Calculated properties

[r2SCAN meta-GGA] Sn_Si at the β-Si3N4/Si(111) interface, sheet concentration of 1.95×10¹⁴ atoms/cm² (remark: a nearly equal site gives another shift; an idealized interface; this method failed its lab check): interfacial segregation energy (Si bulk reference) = -0.43 eV, E_seg from bulk β-Si3N4 = -3.76 eV, partition energy between β-Si3N4 and Si (E in β-Si3N4 minus E in Si) = 3.34 eV, ΔV_dopant (electron energy, Si3N4 − Si) = 0.00 eV
[r2SCAN meta-GGA] CoSi2(001)/Si(001) interface, sevenfold-coordinated structure, with Ti substituted for Co, sheet concentration of 0.84×10¹⁴ atoms/cm² (remark: another sort of site lies lower; the contact is strongly strained; an idealized interface; this method failed its lab check): interfacial segregation energy relative to bulk CoSi2 = -0.55 eV
[r2SCAN meta-GGA] Sb impurity on a mixed (Ge,Si) site at the interface between C49-TiSi2(010) and Si0.5Ge0.5(001), sheet concentration of 1.62×10¹⁴ atoms/cm² (remark: the reference site may not be converged; a lone dopant may differ; an idealized interface; this method failed its lab check): interfacial segregation energy relative to bulk Si0.5Ge0.5 = -1.26 eV, segregation energy referenced to the C49-TiSi2 interior (negative favours the interface) = -1.88 eV, difference in impurity formation energy, bulk C49-TiSi2 minus bulk Si0.5Ge0.5 = 0.62 eV
[r2SCAN meta-GGA] Bi in place of N at the interface of AlN on GaN(0001), 0.71×10¹⁴ per cm²: interfacial segregation energy relative to bulk GaN = 0.00 eV, interfacial segregation energy relative to bulk AlN = -1.78 eV
[HSE06 hybrid DFT] S_Si at the NiSi(101)/Si(111) interface, sheet concentration of 1.95×10¹⁴ atoms/cm² (remark: an idealized interface; the same calculation in r2SCAN failed its lab check): interfacial segregation energy (Si bulk reference) = -3.26 eV, interfacial segregation energy relative to bulk NiSi = -2.61 eV, site energy inside NiSi with respect to that inside Si = -0.65 eV, change in electron barrier height upon doping = -0.12 eV
[r2SCAN meta-GGA] Si/Si0.75Ge0.25(001) heterostructure with Sb replacing an interfacial Ge or Si atom, sheet concentration of 0.83×10¹⁴ atoms/cm² (remark: the alloy is an ordered stand-in): interfacial segregation energy relative to bulk Si0.75Ge0.25 = 0.00 eV, interfacial segregation energy (Si bulk reference) = 0.02 eV
[r2SCAN meta-GGA] Be substituting for Al or In at the In0.5Al0.5As/InP(001) interface, sheet concentration of 0.72×10¹⁴ atoms/cm²: interfacial segregation energy relative to bulk InP = -0.04 eV, interfacial segregation energy relative to bulk In0.5Al0.5As = -0.04 eV
[r2SCAN meta-GGA] Fe in place of Al or Ga at the interface of Al0.25Ga0.75N on GaN(0001), 2.85×10¹⁴ per cm²: interfacial segregation energy relative to bulk GaN = -0.01 eV, interfacial segregation energy relative to bulk Al0.25Ga0.75N = 0.00 eV, energy change on moving the impurity from the interior of GaN to the interior of Al0.25Ga0.75N = -0.01 eV, shift of the VBO and CBO (Al0.25Ga0.75N − GaN) = 0.01 eV